At the PBEsol level, polar orthorhombic (Pca21) ZrO2 with Ti on 12.5% of the cation sites ((001) film at 0% biaxial strain, one quasi-random Zr28Ti4O64 cell, single domain, axis 1 the long one and 3 along the polarization as counted from fluorite) (remark: not checked against measurements) shows an e33 of -2.56 C/m2, an e31 of -3.83 C/m2, an e32 of -3.02 C/m2, an e15 of -0.54 C/m2 and an e24 of 0.72 C/m2.
At the HSE06+rVV10 on r2SCAN+rVV10 geometries level, lone Ir adatom on a suspended 1H-MoS2 sheet, one layer thick, with a 21.8° tilt boundary of pentagons and heptagons with Mo-Mo bonds (remark: not checked against measurements; assumes that the spin changes freely; leaving the opening costs more) shows a cross-layer diffusion barrier starting at the landing site of 0.99 eV and a penetration barrier through the sheet from the most stable site of 1.13 eV.
According to HSE06 on r2SCAN geometries, In2O3 (Ia-3) with Tl on 6.25% of the In sites (1.9×10²¹ cm⁻³) (periodic array of neutral dopants, site beside 6 O, at the undoped r2SCAN lattice, site symmetry 2, no spin-orbit coupling) (remark: not checked against measurements) has a calculated bandgap of the undoped material of 2.587 eV.
At the transition-state theory on optB88-vdW//r2SCAN+rVV10 level, bis(cyclopentadienyl)dihydridomolybdenum adsorbed on a full inhibitor layer of bis(dimethylamino)dimethylsilane (bound by SiMe2(NMe2)2 + H* → SiC4H12N* + C2H7N; 1.8 per nm²) on amorphous Al2O3 surface bearing 7.2 OH groups per nm² (slab cell with a surface area of 1.11 nm²) (remark: not checked against measurements; one patch of a glass that a learned potential made; the slab has a lower form; with estimated vibrations) shows an Arrhenius E_des for intact molecular desorption at 250 °C of 0.67 eV, a decadic logarithm of the molecular desorption rate constant in s⁻¹ at 150 °C of 9.0, a decadic logarithm of the molecular desorption rate constant in s⁻¹ at 250 °C of 10.6 and a decadic logarithm of the molecular desorption rate constant in s⁻¹ at 350 °C of 11.6.
At the rev-vdW-DF2 on r2SCAN+rVV10 geometries level, Al (single atom) / free-standing pristine 1L 1T-PtS2 (remark: not checked against measurements) shows a penetration barrier through the sheet from the most stable site of 2.50 eV.
At the harmonic transition-state theory on rev-vdW-DF2 level, RhCl(CO)2* + AlI3* → AlClI3* + Rh(CO)2* on RhAl(110) (Al/Rh termination) (remark: this method missed its lab check on barriers; close to its periodic image, so may depend on the cell's size; no saddle, as the path falls straight to the products) shows a log10 of the forward rate constant in s⁻¹ at 200 °C, per site at unit coverages of -10.8, a log10 of the forward rate constant in s⁻¹ at 300 °C, per site at unit coverages of -6.6, a log10 of the forward rate constant in s⁻¹ at 400 °C, per site at unit coverages of -3.8 and a log10 of the reverse reaction rate per site in s⁻¹ at unit coverages and 300 °C of -9.7.
According to PBEsol (partly with r2SCAN force constants) + T-matrix and Boltzmann transport, the As_O defect in β-gallium oxide (3-coordinated O site next to two Ga_tet, net charge +1, free-carrier scattering not included, orientational average) (remark: the same calculation in r2SCAN missed its lab check on dopants that give free carriers; the defect's scattering is probably a little low) has a lattice thermal conductivity κL (300 K, 1e17 defects/cm³) of 17.0 W m-1 K-1, a phonon thermal conductivity at 300 K and a defect density of 1 × 10¹⁸ cm⁻³ of 16.9 W m-1 K-1, a 300 K lattice thermal conductivity at a defect density of 1E19 cm-3 of 16.3 W m-1 K-1, a kph (300 K, defect conc. 1e20 cm⁻³) of 12.7 W m-1 K-1 and a κ_lat(300 K) at a defect concentration of 1×10²¹ cm⁻³ of 6.74 W m-1 K-1.
According to LAK on r2SCAN geometries, a Zn atom (neighbours O at 1.93, 1.97, 2.01 and 2.10 Å; nearest metal Zn at 3.05 Å; 4.52 Å from the defect) at an O vacancy holding one H (charge 0; as H on metal; the missing O was bonded to 2 Ga and 1 Zn; nearest metals Ga at 1.9 Å, Zn at 2.5 Å, Ga at 2.9 Å, Ga at 3.0 Å and In at 3.6 Å) in amorphous InGaZnO4 (remark: not checked against measurements; a learned potential made the glass; the isotropic part lacks core polarization; this form is never the stable one in HSE06) has a ⁶⁷Zn Fermi contact coupling constant of 11.8 MHz, a smallest-magnitude ⁶⁷Zn A-tensor principal component of 10.8 MHz, a ⁶⁷Zn hyperfine principal value (intermediate in magnitude) of 11.5 MHz and a largest-magnitude principal value of the ⁶⁷Zn hyperfine tensor of 13.1 MHz.
According to HSE06 on r2SCAN geometries, an O atom (bonded to 2 In, 1 Ga and 1 Zn; 3.03 Å from the defect) at interstitial H (charge -1; as H on metal; nearest metals In at 1.8 Å, Ga at 2.3 Å, Ga at 2.7 Å, Zn at 2.8 Å and Zn at 3.0 Å) in amorphous In-Ga-Zn oxide (In:Ga:Zn = 4:2:3) (remark: such values missed their lab check; a learned potential made the glass; usually not the lowest form at this charge) has a ¹⁷O quadrupolar coupling constant C_Q of 2.36 MHz.
At the transition-state theory on rev-vdW-DF2//r2SCAN+rVV10 level, the reaction [C4H7O]* + Mo(PhEt)2 → [C4H7O]Mo(PhEt)* + PhEt (Mo(PhEt)2 = bis(ethylbenzene)molybdenum) at a full inhibitor layer of butanal (bound by butanal → C4H7O* + ½ H2; 4.0 per nm²) on bare (110) face of tungsten (supercell area 1.48 nm², p_gas = 10 Pa) (remark: not checked against measurements; a structure isn't fully relaxed; from a constrained structure, not a true saddle; with estimated vibrations) shows a log10 of the rate constant from the adsorbed state in s⁻¹ at 250 °C of -6.2.
According to PBE0-D3(BJ)/SMD//B3LYP-D4, the aqueous cleavage of the Si-H bond of Si(OSiH3)(SiH3)2-H (a cluster model of silicon's native oxide) by water (3 additional explicit water molecules, pure water, associative mechanism) (remark: this method missed its lab check; in ωB97M-V/SMD it lies below a neighboring minimum, so is no barrier from that side) has a ΔG(separated reactants → TS1) for Si-O formation with 2 H transfers at 25 °C of 87.1 kJ mol⁻¹.
According to rev-vdW-DF2, Ta_Si in NiSi2(111) (Si termination, depth 1.4 Å) (remark: this method missed its lab check on pure metals) has a formation energy of substitutional Ta on the Si site (referenced to the elemental solids) of 1.02 eV and a segregation energy ΔE_seg referenced to a like site 4.6 Å beneath the surface (negative values favour this site) of 0.25 eV.
According to ωB97X-D3(BJ), gaseous RuO2(OH)⁺ (singlet, cation of: hydroxodioxoruthenium) has a Hirshfeld partial charge on ruthenium of 1.11 e, a Hirshfeld charge per terminal O on the central Ru atom of -0.09 e and a Hirshfeld partial charge of the OH fragment of 0.07 e.
According to HSE06, the V_N defect in beta-silicon nitride (charge 0, spin 1/2, on the N site with 3 Si at a mean 1.73 Å, about Cs symmetry, nucleus: Si with 3 N at 1.75 to 1.77 Å, 2.99 Å from the atom with the most spin) (remark: the isotropic part lacks core polarization) has a ²⁹Si A-tensor principal component of least magnitude of -63.3 MHz, a ²⁹Si principal hyperfine coupling constant (intermediate in magnitude) of -68.9 MHz and a largest-magnitude principal component of A(²⁹Si) of -95.2 MHz.
At the r2SCAN level, the Cu_i defect in cubic ceria shows a nearest-neighbor Cu-O distance (charge state +3) of 1.85 Å and a nearest-neighbor Cu-O distance (charge state +2) of 2.06 Å.
At the r2SCAN with semicore states level, an In atom (bonded to 5 O at 2.03 to 2.43 Å) in non-crystalline In-Zn oxide of metal composition In:Zn = 5:1 (sample 1, generated by quenching, no defect introduced) (remark: such values missed their lab check, which had only other elements; a learned potential made the glass) shows a C_Q (e²qQ/h) of ¹¹⁵In of 253 MHz.
According to r2SCAN+rVV10, vacancy-compensated Mg-doped Hf0.5Zr0.5O2 (monoclinic, P21/c) with 3.12% Mg on cation sites and 1.56% vacancies on O sites (in-plane lattice fixed to the polar phase's (111) plane at +3% biaxial strain, most stable orientation of this phase, one Zr16Hf15MgO63 special quasirandom structure) has an effective coordination of Mg atoms of 5.8, an average bond distance of Mg to its bonded neighbors of 2.127 Å, an effective coordination of Hf atoms of 6.7, an average bond distance of Hf to its bonded neighbors of 2.128 Å, an effective coordination of Zr atoms of 6.6 and an average bond distance of Zr to its bonded neighbors of 2.140 Å.
At the r2SCAN with spin–orbit coupling level, half-Heusler BiCuMg (r2SCAN lattice parameters and atomic positions) shows a resistivity–mean free path product, constant-λ approximation of 40.3 ×10⁻¹⁶ Ω m².
At the ωB97M-V/SMD//B3LYP-D4 level, the third transition state in the aqueous cleavage of the Si-N bond of Si(NH2)3-NHBH2 (a cluster model of SiBN) by HF with H3O⁺ (3 further explicit waters, etchant at 1 mol/L, its parts already together, associative path; at this point: 2 H transfers) shows a Si-N WBO (bond to leaving group) of 0.74, a q_IAO(central Si) of 1.77 e and an IAO atomic charge on the departing N atom of -0.94 e.
According to HSE06 on r2SCAN geometries, an O atom (bonded to 1 In and 2 Ga at 1.80 to 2.19 Å) in amorphous In-Ga-Zn oxide (In:Ga:Zn = 2:1:3) (defect-free, quenched sample 1) (remark: such values missed their lab check; a learned potential made the glass; the sign means little, as η is near 1) has a ¹⁷O quadrupolar coupling constant C_Q of 4.54 MHz.
At the r2SCAN level, an O atom (bonded to 2 Ga and 1 Zn; 3.28 Å from the defect) at an O vacancy (charge 0; the missing O was bonded to 1 In, 1 Ga and 1 Zn; nearest metals Zn at 1.7 Å, In at 2.0 Å, Ga at 2.6 Å, Zn at 3.2 Å and Ga at 3.6 Å) in amorphous indium gallium zinc oxide with an atomic ratio of In:Ga:Zn = 1:3:2 (remark: such values missed their lab check; a learned potential made the glass) shows a ¹⁷O quadrupolar coupling constant C_Q of 5.59 MHz and an asymmetry parameter of the nuclear quadrupole interaction of 0.27.
At the r2SCAN level, the P_i defect in cubic scandium trialuminide (Al3Sc) (space group Pm-3m) (lowest-energy site, P coordinated by 5 Al and 4 Sc, host Al pushed off lattice sites) shows a P vibrational energy ħω (lowest of three modes, frozen host lattice) of 30 meV, a second-lowest of the three local vibrational mode energies of P (host atoms fixed) of 30 meV and a highest vibrational mode energy ħω of P (host atoms fixed) of 48 meV.
At the r2SCAN level, the Si_Hf defect in monoclinic hafnium oxide (overall spin moment 0 μB when the defect charge is 0, 1 μB when it is -1, metastable arrangement when it is 0) (remark: such energies were too low in their lab check) shows a vertical electron photoionization energy of the defect in charge state -1 of 2.69 eV.
According to r2SCAN, an O atom (bonded to 1 In, 1 Ga and 2 Zn; 3.08 Å from the defect) at an O vacancy (charge +2; the missing O was bonded to 3 In and 1 Ga; nearest metals Ga at 2.1 Å, In at 2.5 Å, In at 2.5 Å, In at 2.7 Å and In at 3.3 Å) in amorphous In-Ga-Zn oxide (In:Ga:Zn = 3:1:1) (remark: not checked against measurements; a learned potential made the glass; without the cell's charged background, about 0.2 eV higher per unit of positive charge; with the core hole its sign may differ) has an initial-state O 1s core-level binding energy shift relative to the O average in the defect-free film of 0.18 eV and an initial-state ΔBE(O 1s) vs. the same atom without the defect of 0.19 eV.